Calculated properties

DFT-r2SCAN run on monoclinic Mg16N24Sb7Tc(100) surface in #6 (remark: may be polar) finished: surface formation energy = 1.46 J/m²